First-principles data

r2SCAN meta-GGA predicts that RuSi4P4 (space group P1) (at 600 K) has a cubic forces at classical thermal displacements percent of harmonic of 18, a four phonon percent of heat carrying phonons scattering of 5 and a tunnelling percent of conductivity of 1.
HSE06 + SOC predicts that holes in AgInTeS (space group Cc) has a highest power factor over relaxation time (300 K) of 7.5 ×10¹⁰ W/(m K² s), a highest power factor over relaxation time (600 K) of 22 ×10¹⁰ W/(m K² s) and a highest power factor over relaxation time (900 K) of 34 ×10¹⁰ W/(m K² s).
r2SCAN + SOC gives holes in LBO (LiB3O5) (space group Pna21) (remark: The holes are so heavy that they may hop rather than move in bands, which the calculation assumes) a Seebeck coefficient at 300 K (doping 1e+18 per cm³) of 701 μV/K, a Seebeck coefficient at 300 K (doping 1e+19 per cm³) of 503 μV/K, a Seebeck coefficient at 300 K (doping 1e+20 per cm³) of 306 μV/K and a Seebeck coefficient at 300 K (doping 1e+21 per cm³) of 122 μV/K.
HSE06 + SOC predicts that hole-type charge carriers in Al1 Ga2 Sb3 (space group I-4m2, no. 119) has a Seebeck coefficient at 600 K (doping 1e+18 per cm³) of 499 μV/K, a Seebeck coefficient at 600 K (doping 1e+19 per cm³) of 304 μV/K and a Seebeck coefficient at 600 K (doping 1e+20 per cm³) of 135 μV/K.
r2SCAN+U predicts that Ni1 O3 Pt1 (space group R-3, no. 148) (calculated at 600 K) has a cubic forces at classical thermal displacements percent of harmonic of 17, a four phonon percent of heat carrying phonons scattering of 9 and a tunnelling percent of conductivity of 2.
r2SCAN+rVV10 predicts that AuSbTe (space group C2/c) has a rms displacement along one axis at 298 K (Au) of 0.110 Å, a rms displacement along one axis at 298 K (Sb) of 0.106 Å and a rms displacement along one axis at 298 K (Te) of 0.102 Å.
HSE06 + SOC gives n-type carriers in Bi1 O6 Sb1 Sr1 (space group P-31c, no. 163) a Seebeck coefficient at 600 K (doping 1e+18 per cm³) of -493 μV/K, a Seebeck coefficient at 600 K (doping 1e+19 per cm³) of -298 μV/K and a Seebeck coefficient at 600 K (doping 1e+20 per cm³) of -128 μV/K.
r2SCAN meta-GGA gives K<sub>2</sub>(HCO<sub>3</sub>)F·H<sub>2</sub>O (space group P2<sub>1</sub>/m, no. 11) a vibrational free energy (50 K) of 141 meV/atom, a vibrational free energy (100 K) of 139 meV/atom, a vibrational free energy (200 K) of 127 meV/atom, a vibrational free energy (298 K) of 109 meV/atom, a vibrational free energy (600 K) of 25 meV/atom and a vibrational free energy (1000 K) of -131 meV/atom.
r2SCAN+U+rVV10 gives dichromium pentoxide (space group Pmmn, no. 59) (calculated at 300 K) a frequency below which heat is carried in 100 nm grains (50%) of 98 cm-1 and a frequency below which heat is carried in 100 nm grains (90%) of 385 cm-1.
r2SCAN + SOC gives hole-type charge carriers in half-Heusler titanium cobalt antimonide (remark: The undoped crystal's own electrons and holes change the coefficient by 10 μV/K or more up to 10¹⁸ per cm³ at 900 K, and the second set's often at heavier doping and lower temperature too. Those values hang on the gap, and on giving electrons and holes the same relaxation time. HSE06 gives these bands a gap of 1.40 eV) a Seebeck coefficient at 600 K (doping 1e+18 per cm³) of 828 μV/K, a Seebeck coefficient at 600 K (doping 1e+19 per cm³) of 630 μV/K, a Seebeck coefficient at 600 K (doping 1e+20 per cm³) of 434 μV/K and a Seebeck coefficient at 600 K (doping 1e+21 per cm³) of 248 μV/K.
r2SCAN meta-GGA predicts that CdZr4(PO4)6 (space group R-3) has a rms displacement at 298 K (Cd, c) of 0.071 Å, a rms displacement at 298 K (Cd, perpendicular to c) of 0.131 Å, a rms displacement at 298 K (Zr, c) of 0.068 Å, a rms displacement at 298 K (Zr, perpendicular to c) of 0.070 Å, a rms displacement at 298 K (P, c) of 0.082 Å and a rms displacement at 298 K (P, perpendicular to c) of 0.071 Å.
r2SCAN+rVV10 predicts that K2MnSe2 (space group Ibam) (at 300 K) has a frequency below which heat is carried (50%) of 33 cm-1 and a frequency below which heat is carried (90%) of 97 cm-1.
HSE06 + SOC predicts that holes in Tl2SiS3 (space group P-1) has a Seebeck coefficient at 300 K (doping 1e+18 per cm³) of 590 μV/K, a Seebeck coefficient at 300 K (doping 1e+19 per cm³) of 392 μV/K, a Seebeck coefficient at 300 K (doping 1e+20 per cm³) of 201 μV/K and a Seebeck coefficient at 300 K (doping 1e+21 per cm³) of 54 μV/K.
r2SCAN+rVV10 gives CsTlI4 (space group P21/c) a mean phonon frequency (Cs) of 38 cm-1, a mean phonon frequency (Tl) of 80 cm-1 and a mean phonon frequency (I) of 65 cm-1.
r2SCAN meta-GGA gives O7 Ru1 Y3 (space group C222<sub>1</sub>, no. 20) a rms displacement along one axis at 298 K (Y) of 0.073 Å, a rms displacement along one axis at 298 K (Ru) of 0.055 Å and a rms displacement along one axis at 298 K (O) of 0.087 Å.
r2SCAN + SOC predicts that electrons in SbB2O4F (space group P32) has a Seebeck coefficient at 300 K (doping 1e+18 per cm³) of -668 μV/K, a Seebeck coefficient at 300 K (doping 1e+19 per cm³) of -470 μV/K, a Seebeck coefficient at 300 K (doping 1e+20 per cm³) of -274 μV/K and a Seebeck coefficient at 300 K (doping 1e+21 per cm³) of -99 μV/K.